In-Ga-Zn oxide (amorphous, 2:2:1 metal atomic ratio), O atom (bonded to 4 In at 2.13 to 2.23 Å), quenched, defect-free, sample ID 5 by r2SCAN with semicore states (remark: such values missed their lab check; a learned potential made the glass) → quadrupole coupling C_Q of ¹⁷O 2.56 MHz
amorphous In-Ga-Zn oxide (In:Ga:Zn = 2:1:1), O atom (bonded to 2 In and 1 Ga at 1.87 to 2.14 Å), defect-free, quenched sample 6 by r²SCAN (remark: such values missed their lab check; a learned potential made the glass) → quadrupole coupling C_Q of ¹⁷O 5.05 MHz, field-gradient asymmetry η 0.51
amorphous indium zinc oxide with an atomic In:Zn ratio of 1:5, O atom (bonded to 4 Zn; 2.99 Å from the defect) at an O vacancy holding one H (charge +1; as H on metal; the missing O was bonded to 4 Zn; nearest metals Zn at 1.9 Å, Zn at 2.0 Å, Zn at 2.0 Å, Zn at 2.8 Å and Zn at 3.1 Å) by LAK on r2SCAN geometries (remark: such values missed their lab check; a learned potential made the glass) → quadrupole coupling C_Q of ¹⁷O 2.24 MHz
In-Ga-Zn oxide (amorphous, 5:1:3 metal atomic ratio), O atom (bonded to 2 In and 2 Zn; 3.23 Å from the defect) at an O vacancy holding one H (charge +1; as H on metal; the missing O was bonded to 2 In and 1 Zn; nearest metals In at 2.1 Å, In at 2.1 Å, Zn at 2.2 Å, In at 3.2 Å and Zn at 3.2 Å) by HSE06 on r2SCAN geometries (remark: such values missed their lab check; a learned potential made the glass) → quadrupole coupling C_Q of ¹⁷O 5.59 MHz
amorphous InGaZnO4, O atom (bonded to 1 In and 2 Ga; 3.96 Å from the defect) at an O vacancy holding two H (charge +2; as one H on metal and a hydroxyl; the missing O was bonded to 3 In and 1 Zn; nearest metals In at 1.8 Å, Zn at 2.0 Å, In at 2.4 Å, In at 2.6 Å and Ga at 3.5 Å) by r²SCAN (remark: such values missed their lab check; a learned potential made the glass; includes a lasting rearrangement of the glass) → quadrupole coupling C_Q of ¹⁷O 3.75 MHz, field-gradient asymmetry η 0.46
In-Ga-Zn oxide (amorphous, 10:1:1 metal atomic ratio), O atom (bonded to 3 In and 1 Zn at 1.92 to 2.20 Å), quenched, defect-free, sample ID 4 by r²SCAN (remark: such values missed their lab check; a learned potential made the glass) → quadrupole coupling C_Q of ¹⁷O -2.23 MHz, field-gradient asymmetry η 0.73
amorphous In-Ga-Zn oxide (In:Ga:Zn = 4:1:1), O atom (bonded to 1 In, 1 Ga and 1 Zn at 1.83 to 2.14 Å), defect-free, quenched sample 4 by r²SCAN (remark: such values missed their lab check; a learned potential made the glass) → quadrupole coupling C_Q of ¹⁷O 4.90 MHz, field-gradient asymmetry η 0.54
In-Ga-Zn oxide (amorphous, 5:1:6 metal atomic ratio), O atom (bonded to 2 In and 2 Zn at 2.04 to 2.28 Å), quenched, defect-free, sample ID 3 by LAK on r2SCAN geometries (remark: such values missed their lab check; a learned potential made the glass) → quadrupole coupling C_Q of ¹⁷O -1.96 MHz
In-Ga-Zn oxide (amorphous, 1:3:6 metal atomic ratio), O atom (bonded to 2 Ga and 1 Zn; 2.98 Å from the defect) at an O vacancy (charge 0; the missing O was bonded to 1 Ga and 3 Zn; nearest metals Zn at 1.5 Å, Ga at 1.5 Å, Zn at 2.0 Å, Zn at 2.3 Å and Zn at 3.4 Å) by LAK on r2SCAN geometries (remark: such values missed their lab check; a learned potential made the glass) → quadrupole coupling C_Q of ¹⁷O 4.67 MHz
amorphous gallium zinc oxide with an atomic Ga:Zn ratio of 1:1, O atom (bonded to 2 Ga and 1 Zn; 3.33 Å from the defect) at an O vacancy holding one H (charge +1; as H on metal; the missing O was bonded to 1 Ga and 3 Zn; nearest metals Zn at 1.7 Å, Zn at 1.8 Å, Zn at 2.6 Å, Ga at 3.2 Å and Ga at 3.2 Å) by r²SCAN (remark: such values missed their lab check; a learned potential made the glass; includes a lasting rearrangement of the glass) → quadrupole coupling C_Q of ¹⁷O 6.61 MHz, field-gradient asymmetry η 0.26
amorphous indium zinc oxide with an atomic In:Zn ratio of 2:1, O atom (bonded to 1 In and 3 Zn at 1.88 to 2.25 Å), quenched, defect-free, sample ID 2 by HSE06 on r2SCAN geometries (remark: such values missed their lab check; a learned potential made the glass) → quadrupole coupling C_Q of ¹⁷O 2.33 MHz
In-Ga-Zn oxide (amorphous, 1:3:2 metal atomic ratio), O atom (bonded to 3 Ga; 2.69 Å from the defect) at an O vacancy (charge 0; the missing O was bonded to 3 Ga; nearest metals Ga at 1.4 Å, Ga at 1.7 Å, Ga at 2.1 Å, Ga at 3.5 Å and Ga at 3.5 Å) by LAK on r2SCAN geometries (remark: such values missed their lab check; a learned potential made the glass) → quadrupole coupling C_Q of ¹⁷O 4.37 MHz
amorphous In-Zn oxide (In:Zn = 1:3), O atom (neighbours Zn at 1.98 Å (which has 4 O), Zn at 1.99 Å (4 O), Zn at 2.06 Å (3 O), In at 2.10 Å (5 O); 2.74 Å from the defect) at an O vacancy (charge 0; the missing O was bonded to 2 In and 2 Zn; nearest metals Zn at 1.6 Å, Zn at 1.8 Å, In at 1.9 Å, In at 2.8 Å and Zn at 2.9 Å) by LAK on r2SCAN geometries (remark: such values missed their lab check; a learned potential made the glass; the sign means little, as η is near 1) → quadrupole coupling C_Q of ¹⁷O 0.77 MHz, field-gradient asymmetry η 0.90
amorphous indium zinc oxide with an atomic In:Zn ratio of 1:1, O atom (bonded to 3 In and 1 Zn at 1.90 to 2.32 Å), quenched, defect-free, sample ID 2 by r2SCAN with semicore states (remark: such values missed their lab check; a learned potential made the glass) → quadrupole coupling C_Q of ¹⁷O 1.45 MHz
In-Ga-Zn oxide (amorphous, 1:2:1 metal atomic ratio), O atom (bonded to 2 In, 1 Ga and 1 Zn; 3.89 Å from the defect) at interstitial H (charge +1; as a hydroxyl; nearest metals Ga at 2.4 Å, In at 2.6 Å, In at 2.7 Å, In at 2.9 Å and In at 3.0 Å) by r²SCAN (remark: such values missed their lab check; a learned potential made the glass) → quadrupole coupling C_Q of ¹⁷O 1.30 MHz, field-gradient asymmetry η 0.34
amorphous indium gallium oxide with an atomic In:Ga ratio of 3:1, O atom (bonded to 1 In and 2 Ga; 3.79 Å from the defect) at interstitial H (charge +1; as a hydroxyl; nearest metals In at 2.6 Å, In at 2.7 Å, In at 2.8 Å, Ga at 2.9 Å and In at 3.5 Å) by LAK on r2SCAN geometries (remark: such values missed their lab check; a learned potential made the glass) → quadrupole coupling C_Q of ¹⁷O 5.70 MHz
amorphous Ga2O3, O atom (bonded to 3 Ga at 1.83 to 2.01 Å), defect-free, quenched sample 3 by r2SCAN with semicore states (remark: such values missed their lab check; a learned potential made the glass) → quadrupole coupling C_Q of ¹⁷O 5.93 MHz
In-Ga-Zn oxide (amorphous, 3:1:2 metal atomic ratio), O atom (bonded to 2 In and 1 Ga; 3.13 Å from the defect) at an O vacancy (charge 0; the missing O was bonded to 3 In; nearest metals In at 1.8 Å, In at 1.8 Å, In at 2.1 Å, Ga at 3.6 Å and Zn at 3.7 Å) by HSE06 on r2SCAN geometries (remark: such values missed their lab check; a learned potential made the glass) → quadrupole coupling C_Q of ¹⁷O 5.39 MHz
In-Ga-Zn oxide (amorphous, 1:1:2 metal atomic ratio), O atom (neighbours Ga at 1.92 Å (which has 4 O), Ga at 1.99 Å (4 O), In at 2.10 Å (5 O), Zn at 2.32 Å (4 O); 3.8 Å from the defect) at an O vacancy (charge +2; the missing O was bonded to 2 Ga and 1 Zn; nearest metals Zn at 1.9 Å, Ga at 2.2 Å, Zn at 2.5 Å, Zn at 2.6 Å and Ga at 2.9 Å) by LAK on r2SCAN geometries (remark: such values missed their lab check; a learned potential made the glass; includes a lasting rearrangement of the glass) → quadrupole coupling C_Q of ¹⁷O 2.72 MHz, field-gradient asymmetry η 0.34
am-In2O3, O atom (bonded to 4 In; 3.06 Å from the defect) at interstitial H (charge +1; as a hydroxyl; nearest metals In at 2.5 Å, In at 2.6 Å, In at 2.7 Å, In at 2.8 Å and In at 3.0 Å) by LAK on r2SCAN geometries (remark: such values missed their lab check; a learned potential made the glass) → quadrupole coupling C_Q of ¹⁷O 3.59 MHz
amorphous indium gallium oxide with an atomic In:Ga ratio of 1:1, O atom (bonded to 3 In and 1 Ga; to 2 In and 1 Ga without the defect; 2.95 Å from the defect) at interstitial H (charge -1; as a hydroxyl; nearest metals Ga at 2.5 Å, Ga at 2.5 Å, Ga at 2.5 Å, In at 2.5 Å and Ga at 3.1 Å) by LAK on r2SCAN geometries (remark: such values missed their lab check; a learned potential made the glass; metals trap two of the electrons, and in HSE06 such forms are almost never as stable as charge +1; includes a lasting rearrangement of the glass) → quadrupole coupling C_Q of ¹⁷O 3.51 MHz
amorphous Ga-Zn oxide (Ga:Zn = 5:1), O atom (bonded to 2 Ga and 1 Zn; 2.99 Å from the defect) at interstitial H (charge -1; as a hydroxyl; nearest metals Ga at 2.3 Å, Zn at 2.4 Å, Ga at 2.5 Å, Ga at 2.6 Å and Ga at 2.7 Å) by HSE06 on r2SCAN geometries (remark: such values missed their lab check; a learned potential made the glass; metals trap two of the electrons, and in HSE06 such forms are almost never as stable as charge +1; includes a lasting rearrangement of the glass) → quadrupole coupling C_Q of ¹⁷O 5.42 MHz
amorphous Ga-Zn oxide (Ga:Zn = 1:5), O atom (bonded to 1 Ga and 3 Zn; 3.27 Å from the defect) at an O vacancy holding two H (charge 0; as two H on metals; the missing O was bonded to 2 Ga and 1 Zn; nearest metals Ga at 1.7 Å, Zn at 1.9 Å, Ga at 2.9 Å, Zn at 3.4 Å and Zn at 3.6 Å) by HSE06 on r2SCAN geometries (remark: such values missed their lab check; a learned potential made the glass; includes a lasting rearrangement of the glass) → quadrupole coupling C_Q of ¹⁷O -2.11 MHz
In-Ga-Zn oxide (amorphous, 4:2:3 metal atomic ratio), O atom (bonded to 4 Zn; 3.41 Å from the defect) at an O vacancy (charge +2; the missing O was bonded to 1 In, 2 Ga and 1 Zn; nearest metals In at 2.2 Å, Ga at 2.2 Å, Ga at 2.4 Å, Zn at 3.1 Å and Ga at 3.2 Å) by r²SCAN (remark: such values missed their lab check; a learned potential made the glass; the structure isn't a minimum in HSE06) → quadrupole coupling C_Q of ¹⁷O -2.20 MHz, field-gradient asymmetry η 0.71